Computed values

In experiments on WSi2 (I4/mmm), the work function is 4.62 eV. At the RPBE//rev-vdW-DF2 level, the (102) face of WSi₂ (tungsten disilicide) [I4/mmm, #139] (outer planes as cut: Si/W/Si/Si at depths of 0.0/0.4/0.8/1.2 Å, axes: 3.2 × 3.2 × 7.9 Å) (remark: not checked against measurements) shows an electron work function of 4.57 eV. At the RPBE level, an epitaxial W monolayer with the in-plane lattice constant of its Ru(0001) substrate (remark: the added element's arrangement is assumed) shows an electron work function of 5.14 eV. According to r2SCAN+rVV10 on rescaled PBEsol geometries, the (11 9 -1) surface of Cu [Fm-3m] (unreconstructed, vicinal to (110)) (remark: not checked against measurements) has an electron work function of 4.46 eV. At the RPBE level, silver(100) shows an electron work function of 4.06 eV.